r2SCAN with HSE06 band edges predicts that Ta vacancy in Mg2TaN3 [C2/m] (in the growth that favours it most) has a formation energy with Fermi level at valence band top (charge +1) of 5.62 eV and a formation energy with Fermi level at valence band top (charge -5) of 11.65 eV. r2SCAN meta-GGA gives a (001) slab of monoclinic Ba2Rh2In3 [C2/m] (terminated by Rh over Ba and, on the other side, terminated by In over Rh) a mean surface energy of 0.79 J/m² and a mean tensile surface stress averaged over directions of 0.3 N/m. r2SCAN+rVV10 predicts that monoclinic CrSbS3 [P21/m] has a nearest neighbours (Cr–S) of 2.40 Å and a nearest neighbours (Sb–S) of 2.49 Å. HSE06 hybrid DFT predicts that the (N_O–H_i) defect complex in zircon-type HfSiO4 (remark: N_O–H_i(+6) may not be converged; the host may rearrange around N_O–H_i(+6)) has a metastable transition level above valence band (+6/+5) of 0.93 eV and a metastable transition level below conduction band (+6/+5) of 6.31 eV. r2SCAN+rVV10 with HSE06 band edges gives vanadium at the barium position in orthorhombic Ba4SeS3 [Cmmm] (Wyckoff position 4j (0, 0.25, 0.5)) an emission width at 300 K (hole capture at charge 0) of 0.53 eV. HSE06 hybrid DFT predicts that a (100) slab of monoclinic Ca3Mo2O7 [Cc] (terminated by O over Ca, from the bulk band edges) has an ionization energy of 2.95 eV. r2SCAN with HSE06 band edges gives C on P's site in MgBeSn2P4 [I-4] (in the growth that favours it most) (remark: further charges may be stable) a formation energy with Fermi level in mid gap of 2.53 eV. r2SCAN+rVV10 predicts that a (001) slab of monoclinic Na(H3PO4)(HSO4) [P21] (terminated by H over O, O and P) has an outer atoms move out from slab middle (H) of -0.19 Å. HSE06 hybrid DFT gives a random alloy of In2V0.25Ti0.75O5 [Pnma] a theoretical band gap of 2.23 eV. r2SCAN with HSE06 band edges predicts that Br on Se's site in GeIrSe [P21] (site 2a at 0.34 0.26 0.94, in the growth that favours it most) has a formation energy with Fermi level at valence band top (charge +1) of 0.85 eV, a formation energy with Fermi level at valence band top (charge 0) of 1.61 eV and a formation energy with Fermi level at valence band top (charge -1) of 2.51 eV. r2SCAN with HSE06 band edges predicts that the point defect F_Te in tetragonal Be5Te3Se2 [I-4m2] (Wyckoff position 4f (0, 0.5, 0.64), growth conditions most favorable for the defect) has a formation energy with Fermi level at valence band top (charge +1) of 1.05 eV, a formation energy with Fermi level at valence band top (charge 0) of 2.84 eV and a formation energy with Fermi level at valence band top (charge -1) of 4.71 eV. r2SCAN meta-GGA gives a pair of Al_Zn and Zn_Al antisite defects in rhombohedral ZnAlAsSe [R3m] (charge: 0) an energy to exchange two nearby atoms of 0.51 eV. r2SCAN+rVV10 with HSE06 band edges predicts that the point defect V_Cl in monoclinic C4H2Cl2N4O2 [C2/c] (at (0.16, 0.24, 0.36), Wyckoff 8f, μi from equilibrium with the crystal's decomposition phases) (remark: further charges may be stable) has a formation energy with Fermi level in mid gap of 2.60 eV. r2SCAN+rVV10 with HSE06 band edges predicts that interstitial Cd in MgCd4Te5 [I-4m2] (in the growth that favours it most) (remark: further charges may be stable) has a formation energy with Fermi level at valence band top (charge +2) of -0.67 eV, a formation energy with Fermi level at valence band top (charge +1) of 0.77 eV and a formation energy with Fermi level at valence band top (charge 0) of 2.38 eV. r2SCAN meta-GGA gives the neutral point defect V_Ca in junitoite (CaZn2Si2O7·H2O) (in the calcium-rich limit) a change of net moment of 0.0 μB. r2SCAN+rVV10 predicts that a (103) slab of tetragonal Ag2BeSiTe4 [I-4] (terminated by Te over Si and, on the other side, terminated by Ag over Te and Ag) has a mean surface energy of 0.53 J/m² and a mean tensile surface stress averaged over directions of 0.6 N/m. r2SCAN+U gives rhombohedral BaMo2(PO4)3 [R-3c] a magnetic moment of 0.28 μB per atom. r2SCAN on a learned potential's paths predicts that V_N migration in WC-type MoN [P-6m2] (path: the easiest that leads in all three directions) has a migration barrier in all three directions of 2.01 eV. r2SCAN+rVV10 predicts that a (010) slab of monoclinic K3DyAs2S8 [C2/c] (terminated by half a layer of K over KS2) (remark: 4f levels left out) has a theoretical gap at face of 2.01 eV. r2SCAN meta-GGA predicts that a (001) slab of MnP-type PtGe [Pnma] (terminated by Ge over Pt) has a work function of 4.76 eV. HSE06 hybrid DFT gives a (1-10) slab of triclinic Sr2Sn(Se4)(OH)6·6H2O [P-1] (terminated by H (out of OH3) over O, H, Sr, OH2 (out of OH3) and 2 O, from the bulk band edges) an electron affinity of 3.49 eV. r2SCAN meta-GGA predicts that the (101) surface of inverse spinel Zn2SnO4 [Imma] (ending in half a plane of Zn over Zn and 4 O) has an empty surface states below conduction bottom of 0.16 eV and a tensile surface stress averaged over directions of -1.4 N/m. r2SCAN+rVV10 predicts that the (10-10) surface of RbYTe2 [P63/mmc] (ending in Rb (out of RbTe2) over 2 Te (out of RbTe2) and 2 Y) has a theoretical gap at face of 1.65 eV. r2SCAN with HSE06 band edges predicts that the point defect As_S in monoclinic CuPt2S4 [P2/m] (2n site at (0.24, 0.5, 0.78), growth conditions most favorable to the defect) has a formation energy with Fermi level in mid gap of 1.11 eV. HSE06 hybrid DFT gives the point defect V_O in orthorhombic Y3AlO6 [Cmc21] (Wyckoff site 8b, x = 0.16, y = 0.02, z = 0.27) a transition level above valence band (-1/-2) of 5.93 eV and a transition level below conduction band (-1/-2) of 0.15 eV. r2SCAN with HSE06 band edges predicts that O on Sb's site in YPtSb [F-43m] has a zero phonon line (electron capture at charge 0) of 0.56 eV, a relaxation energy (electron capture at charge 0) of 0.11 eV, an emission peak if radiative (electron capture at charge 0) of 0.45 eV and an emission width at 300 K (electron capture at charge 0) of 0.18 eV. r2SCAN+rVV10 gives a (001) slab of orthorhombic CsCaI3 (terminated by 2 I over I) a surface energy of 0.28 J/m². r2SCAN with HSE06 band edges gives the point defect Mg_Cu in monoclinic CuInW2O8 [C2/c] (optimal growth conditions for forming the defect) (remark: further charges may be stable) a formation energy with Fermi level in mid gap of 0.38 eV. HSE06 hybrid DFT gives Ga on La's site in La2CuGaSe5 [Cmc21] (site 4a at 0 0.12 0) (remark: further charges may be stable) a transition level above valence band (0/-1) of 1.25 eV, a transition level below conduction band (0/-1) of 0.15 eV, a transition level above valence band (-1/-2) of 1.33 eV and a transition level below conduction band (-1/-2) of 0.07 eV. r2SCAN with HSE06 band edges predicts that the point defect Mg_Bi in monoclinic Bi2P4O13 [C2/c] (remark: further charges may be stable) has a unpaired electrons (charge 0) of 1 and a unpaired electrons (charge -1) of 0.00. r2SCAN meta-GGA gives a (100) slab of tetragonal TiWCu [P4/nmm] (terminated by TiWCu over TiWCu) an outer atoms move out from slab middle (Ti) of -0.06 Å, an outer atoms move out from slab middle (W) of -0.13 Å and an outer atoms move out from slab middle (Cu) of -0.09 Å. HSE06 hybrid DFT predicts that the point defect N_Se in tetragonal Mg2Cd3Se5 [I-4m2] (Wyckoff position 4f (0, 0.5, 0.65)) (remark: further charges may be stable) has a transition level above valence band (+3/+1) of 0.03 eV, a transition level below conduction band (+3/+1) of 2.22 eV, a transition level above valence band (+1/-1) of 0.41 eV and a transition level below conduction band (+1/-1) of 1.84 eV.